DFT results

At the DFT (r2SCAN) level, V8Y7AsO32 (101) (space group No. 82) shows a surface formation energy of 0.9 J/m2. At the r2SCAN+rVV10 level, Ag2GeSeS2 (121) (space group No. 44) shows a surface formation energy of 0.5 J/m2. At the DFT (r2SCAN) level, the (210) surface of Nb6FeRh (space group Pm-3) shows a surface formation energy of 2.6 J/m2. According to DFT (r2SCAN), Bi3Sr4 (332) (space group No. 220) has a surface formation energy of 0.6 J/m2.